DFT results

Crystal  Space group  System  Theory  Remark  Result
H:Si(110) surface  -  reaction Ga(CH3)3(g) + H* → Ga(CH3)2* + CH4(g) (exchange with a surface group; the two bonds swap partners) at a surface Si atom, in-plane supercell area of 1.25 nm²  rev-vdW-DF2//r²SCAN+rVV10  not checked against measurements  adsorption energy before reaction (negative if bound) -0.41 eV; reaction energy (from the separated reactants to the separated products) -0.84 eV; reaction energy (from the separated reactants to the adsorbed products, before desorption) -0.97 eV; desorption energy of the gaseous product 0.12 eV
aqueous [B(C2H3O2)(OH)2]  -  trigonal planar, singlet, ligand bound by 1 carboxyl O; ligand, in any protonation state: acetate  B3LYP-D4/C-PCM with no outer waters  -  bond length from B to the ligand's carboxyl O 1.412 Å; bond length from B to hydroxide 1.358 Å
SiCl$_3$OH_ads → SiCl$_2$OH_ads + Cl_ads on silicon-terminated tetragonal WSi$_2$(112)  -  -  RPBE//rev-vdW-DF2  -  energy of the transition state relative to the gas-phase reactant 0.91 eV
oxygen-deficient antipolar Pbca ZrO$_2$ with cation fractions of 6.25% Gd and 3.12% Ti compensated by vacancies at 1.56% of the oxygen positions  -  cell and ions relaxed to zero stress, single Zr$_{29}$Gd$_2$TiO$_{63}$ SQS cell  r²SCAN+rVV10  -  effective coordination number of Gd 6.8; mean bond length of Gd 2.302 Å; effective coordination number of Zr 6.7; mean bond length of Zr 2.144 Å; effective coordination number of Ti 5.5; mean bond length of Ti 1.965 Å
reaction WF$_6$(g) + 3/2 SiH$_2$I$_2$(g) → W(s) + 3/2 SiF$_4$(g) + 3 HI(g), per W atom deposited  -  -  ωB97M(2) with measured sublimation enthalpies  the same calculation in ωB97M-V missed its lab check  reaction enthalpy at 298 K -3.84 eV
a-SiO$_2$ with 4.1 OH/nm²  -  reaction O-H* + SiMe3(OMe) → O-SiMe3* + MeOH (first ligand exchange), A = 1.45 nm² per surface cell  ωB97M-V//r²SCAN+rVV10 with a CCSD(T) cluster correction  r2SCAN+rVV10 missed its lab check on barriers; one patch of a glass that a learned potential made  activation barrier (from the adsorbed state) 1.51 eV; transition-state energy (relative to the separated reactants) 0.42 eV; reverse barrier (from the adsorbed products) 1.31 eV; overall barrier (largest rise from any state to a later one, desorption included) 1.51 eV
thermal ALD cycle TaI$_5$ → purge → Al(CH$_3$)$_3$ → purge → H$_2$ → purge for Al$_3$Ta on the Al-terminated (110) surface of Al$_3$Ta  -  doses: 10 Pa for 2 s then 100 Pa for 10 s then 100 Pa for 10 s, with 5 s purges  a mean-field microkinetic model on rev-vdW-DF2 (worse than guessing on published processes)  this model missed its lab check; growth from the precursor alone may be false; saturation is unsure, as dense layers rebuild the surface; no growth of Al3Ta, with solid TaC favoured; that may be false, as this functional puts deposition too far uphill  net Al growth per cycle (200 °C) 0.00 atoms/nm²; net Ta growth per cycle (200 °C) 0.00 atoms/nm²
bare Co(0001)  -  reaction CoCp2 → C10H9Co* + H* (by C-H scission; CoCp2 = bis(cyclopentadienyl)cobalt) at a full inhibitor layer of (dimethylamino)trimethylsilane (bound by SiMe3(NMe2) → SiC5H14N* + ½ H2; 2.0 per nm²), less one molecule per cell,, 1.47 nm² cell  r²SCAN+rVV10  not checked against measurements; its electronic state is in doubt  transition-state energy (relative to the separated reactants) -0.76 eV; activation barrier (from the adsorbed state) 0.37 eV; shift of the transition-state energy by the inhibitor (inhibited less uninhibited surface, each at its best site) 0.24 eV; reaction energy (from the separated reactants to the adsorbed products) -1.69 eV
Sc in place of Al paired with O in place of N at the 180° domain wall on (21-30) in wurtzite AlN  -  an IDB* with a kink every 2½ cells, whose step moves those kinks, charge +1, defect at (0.333, 0.667, 0) and (-0.333, 0.333, 0) of the non-polar parent's cell, one defect per 123 Å² of wall  LDA on r²SCAN+rVV10 geometries  not checked against measurements  barrier for the same area of wall without the defect 1.448 eV
dissociation of adsorbed BCl$_3$ into adsorbed BCl$_2$ and Cl on Rh(111)  -  -  harmonic transition-state theory on RPBE//rev-vdW-DF2  -  log10 of the forward rate constant in s⁻¹ (200 °C) 12.7; log10 of the forward rate constant in s⁻¹ (300 °C) 12.7; log10 of the forward rate constant in s⁻¹ (400 °C) 12.7; log10 of the backward rate constant in s⁻¹ (300 °C, per site at unit coverages) 6.0; log10 of the reaction probability per collision from the gas (300 °C) -3.7
amorphous InGaZnO$_4$  -  O atom (neighbours Ga at 1.82 Å (which has 4 O), Ga at 1.84 Å (4 O), Zn at 2.05 Å (6 O); 2.88 Å from the defect) at an O vacancy (charge 0; the missing O was bonded to 2 Ga and 1 Zn; nearest metals Ga at 1.1 Å, Zn at 2.1 Å, Ga at 2.8 Å, Ga at 3.0 Å and Ga at 3.2 Å)  LAK ΔSCF on r²SCAN geometries  not checked against measurements; a learned potential made the glass  core-level O 1s binding-energy shift (relative to its element's mean in the defect-free film) 0.15 eV
Ge(OH)$_3$-SiH$_3$ + HO$_2$⁻ reaction in aqueous solution (Ge–Si bond oxidation, SiGe cluster model)  -  3 additional explicit water molecules, 1 M etchant, stepwise oxidation  PBE0-D3(BJ)/SMD//B3LYP-D4  this method missed its lab check; the change with temperature is unreliable; ωB97M-V's barriers for Ge and SiGe are far above those from measured etch rates  log10 of the Eyring rate per bond in s⁻¹ (80 °C, 1 mol/L of etchant) 2.9
first intermediate in the aqueous cleavage of the Si-O bond of SiF2-O in the ring SiF2O(SiH2O)3 (a cluster model of SiO2) by HF  -  3 further explicit waters, etchant at 1 mol/L, associative path; at this point: adduct  ωB97M-V/SMD//B3LYP-D4  -  Si-O Wiberg bond order (bond to the leaving group) 0.65; intrinsic atomic orbital charge on the central Si 2.00 e; intrinsic atomic orbital charge on the leaving O -1.00 e
the gas-phase reaction TaEt5 + HF → TaEt4F + C2H6  -  -  ωB97M(2)//PBE0-D3(BJ)  not checked against measurements; the reactants first form a complex; the barrier from the reactants' complex may be much higher  activation enthalpy at 298 K (one step, from separated reactants) -7.0 kJ/mol
hexagonal ScPdGe  P$\bar{6}$2m  r2SCAN-relaxed structure  r²SCAN + Boltzmann transport with a constant relaxation time  this method missed its lab check on Hall coefficients for a constant mean free path  ordinary weak-field Hall coefficient at 295 K (negative if electron-like) (field along a) 1.46 ×10⁻¹⁰ m³/C; ordinary weak-field Hall coefficient at 295 K (negative if electron-like) (field along c) 0.386 ×10⁻¹⁰ m³/C; ordinary weak-field Hall coefficient at 295 K (negative if electron-like) (averaged over directions) 1.10 ×10⁻¹⁰ m³/C
Al(NMe2)3 adsorbed on amorphous Al2O3 with 7.2 OH per nm²  -  non-dissociative adsorption, θ = 0.90 nm⁻²  rev-vdW-DF2//r²SCAN+rVV10  not checked against measurements; one small patch, and a learned potential made the glass; counts from the monomer, though the vapour can be largely dimers; the surface is metastable, as it has a lower form; at best metastable, as a reacted form is lower in r2SCAN+rVV10; a bond of the surface opens  adsorption energy (negative if bound) -2.12 eV
bare Cu(111)  -  reaction 2 CH3S* → (CH3S)2 at a full inhibitor layer of methanethiol (bound by MeSH → CH3S* + ½ H2; 6.1 per nm²), 1.48 nm² cell  r²SCAN+rVV10  -  S-S distance at the transition state (a bond that the reaction forms) 2.24 Å; lower bound on the transition state's imaginary frequency 180 cm-1
a-Ga-Zn-O (cation ratio Ga:Zn = 2:1)  -  O atom (bonded to 3 Ga; 2.67 Å from the defect) at an O vacancy holding one H (charge -1; as H on metal; the missing O was bonded to 2 Ga and 2 Zn; nearest metals Ga at 1.1 Å, Ga at 1.7 Å, Zn at 2.5 Å, Ga at 3.2 Å and Zn at 3.4 Å)  HSE06 on r²SCAN geometries  such values missed their lab check; a learned potential made the glass; metals trap two of the electrons, and in HSE06 such forms are almost never as stable as charge +1; includes a lasting rearrangement of the glass  quadrupole coupling C_Q of ¹⁷O 6.35 MHz
interstitial F in a stack of orthorhombic Hf0.5Zr0.5O2 between TiN(111) electrodes with 5.6 more O per nm²  -  electrode side of interface 1, 1.6 Å from the interface, 6.3×10¹³ /cm²  HSE06  one site in one model; the defect moves or rebonds away from this site; run without spin; only its sign was checked against measurements  shift of the electron barrier (positive if the effective work function rises) 0.15 eV
isolated neutral Cd–Te diatomic system  -  lowest electronic state found, interaction energy divided by the bare nuclear Coulomb repulsion  scalar-relativistic r²SCAN  not checked against measurements  screening function (0.35 Å apart) 0.0902; screening function (0.4 Å apart) 0.0717; screening function (0.45 Å apart) 0.0586; screening function (0.5 Å apart) 0.0484; screening function (0.6 Å apart) 0.0330; screening function (0.7 Å apart) 0.0224
4H-silicon carbide  P6$_3$mc  $\mathrm{O_{C}}$–$\mathrm{O_{C}}$, 4H polytype, charge -1, spin 1/2, on the hexagonal site of C and the hexagonal site of C, about C1 symmetry, nucleus: C with 4 Si at 1.87 to 1.94 Å, 1.94 Å from the atom with the most spin  PBEsol on HSE06 geometries  -  isotropic ¹³C hyperfine coupling a 25.3 MHz; axial ¹³C hyperfine coupling b (A∥ = a + 2b) 4.67 MHz; net spin on the atom (in its Voronoi cell) 0.050 electrons
reaction Mo((CH3)3CN)2(N(CH3)2)2(g) + 4 N2H4(g) → Mo(s) + 12 HCN(g) + 17 H2(g)  -  -  ωB97M-V with measured sublimation enthalpies  this method missed its lab check  reaction enthalpy at 298 K 14.39 eV
cubic boron arsenide  -  $\mathrm{F_{i}}$, q = -1, defect density 1×10²⁰ cm⁻³, RTA at 300 K, without phonon-carrier scattering  r²SCAN + T-matrix and Boltzmann transport  this method missed its lab check on dopants that give free carriers  phonon frequency (below which 50% of the heat is carried) 4.7 THz; phonon mean free path (below which 50% of the heat is carried) 260 nm
a-In-Zn-O (cation ratio In:Zn = 1:5)  -  Zn atom (bonded to 4 O; 2.56 Å from the defect) at interstitial H (charge +1; as a hydroxyl; nearest metals Zn at 2.4 Å, Zn at 2.5 Å, Zn at 2.6 Å, Zn at 2.6 Å and Zn at 2.7 Å)  LAK on r²SCAN geometries  such values missed their lab check; a learned potential made the glass; includes a lasting rearrangement of the glass  quadrupole coupling C_Q of ⁶⁷Zn 29.5 MHz